crystal & case & functional & remark & result \\
\hline
α-alumina & C–La defect pair (CAl–LaAl), charge +2, spin 1/2, about C1 symmetry, nucleus: O with 3 Al at 1.79 to 1.98 Å, 2.08 Å from the atom with the most spin & DD-PBE0 on HSE06 geometries & the sign means little, as η is near 1 & electric quadrupole interaction constant eQV_zz/h of O-17 7.18 MHz \\
monoclinic hafnium oxide & C–Zr defect pair (CO–ZrHf), charge +3, spin 1/2, on the O site with 3 Hf at a mean 2.08 Å, about C1 symmetry, nucleus: O with 4 Hf at 2.12 to 2.28 Å, 2.52 Å from the atom with the most spin & r2SCAN on HSE06 geometries & - & electric quadrupole interaction constant eQV_zz/h of O-17 -1.03 MHz; net spin within the atom's Voronoi cell 0.026 electrons \\